Q: What does r²SCAN give for KPt4Si4 (I422)?
A: The atomic volume is 18.1 Å^3/atom.